Computed values

[r2SCAN] triclinic MgHfGe3O9 (P-1), neutral missing O atom (VO): total magnetic moment difference (cell with one vacancy minus perfect cell) = 0.00 μ_B
[r2SCAN] Mg4Ir7Si6 (Im-3m), neutral Mg vacancy: total magnetic moment difference (cell with one vacancy minus perfect cell) = 0.00 μ_B
[r2SCAN+rVV10] tetragonal Cd6Te5S (P-421m), neutral missing Cd atom (VCd): total magnetic moment difference (cell with one vacancy minus perfect cell) = 0.00 μ_B
[r2SCAN] monoclinic Lu2MoO6 (C2/c), neutral missing O atom (VO): total magnetic moment difference (cell with one vacancy minus perfect cell) = 2 μ_B
[r2SCAN] monoclinic Na2B5C2N3 (C2/c), neutral missing N atom (VN): total magnetic moment difference (cell with one vacancy minus perfect cell) = 1 μ_B
[r2SCAN+rVV10] rhombohedral Ba3Ca2As2Te2 (R-3m), neutral missing Te atom (VTe): total magnetic moment difference (cell with one vacancy minus perfect cell) = 0.99 μ_B
[r2SCAN] orthorhombic La4N2S3 (Pnnm), neutral missing La atom (VLa): total magnetic moment difference (cell with one vacancy minus perfect cell) = 1 μ_B
[r2SCAN+rVV10] tetragonal Sr9Bi2Te6 (P-4m2), neutral missing Te atom (VTe): total magnetic moment difference (cell with one vacancy minus perfect cell) = 0.00 μ_B
[r2SCAN] hexagonal Sc8Pt24B (P63mc), neutral missing Sc atom (VSc): total magnetic moment difference (cell with one vacancy minus perfect cell) = 0.00 μ_B
[r2SCAN] W2NiPt3 (Pm), neutral Ni vacancy: total magnetic moment difference (cell with one vacancy minus perfect cell) = 0.00 μ_B
[r2SCAN] KIrO4 (I41/a), neutral O vacancy: total magnetic moment difference (cell with one vacancy minus perfect cell) = 0.00 μ_B
[r2SCAN] orthorhombic barium metavanadate (BaV2O6) (Pmc21), neutral missing vanadium atom (Va_{V}): total magnetic moment difference (cell with one vacancy minus perfect cell) = 1 μ_B
[r2SCAN] Zr2BN (Cmcm), neutral N vacancy: total magnetic moment difference (cell with one vacancy minus perfect cell) = 0.00 μ_B
[r2SCAN] Si5As6O25 (R3), neutral O vacancy: total magnetic moment difference (cell with one vacancy minus perfect cell) = 0.00 μ_B
[r2SCAN+U] orthorhombic barium nickelate (BaNiO3) (Pnma), neutral missing O atom (VO): total magnetic moment difference (cell with one vacancy minus perfect cell) = 0.00 μ_B
[r2SCAN+rVV10] Ag2CuNbTe4 (P-42m), neutral Cu vacancy: total magnetic moment difference (cell with one vacancy minus perfect cell) = 0.00 μ_B